* beta-Sn, (100) facet, 14.5 Å thick: r2SCAN+SOC electronic DOS in a window of about ±0.2 eV centered on the Fermi energy 0.475 states/eV per atom
* monoclinic NbTaCN in Cm, (010) facet, 4.5 Å thick: r2SCAN electronic DOS in a window of about ±0.2 eV centered on the Fermi energy 0.646 states/eV per atom
* monoclinic Sn3Te2 in P21/m, (010) facet, 8.1 Å thick: PBE (remark: doubtful) electronic DOS in a window of about ±0.2 eV centered on the Fermi energy 0.302 states/eV per atom
* orthorhombic ScLa3 in Imm2, (100) facet, 9.0 Å thick: PBEsol electronic DOS in a window of about ±0.2 eV centered on the Fermi energy 1.770 states/eV per atom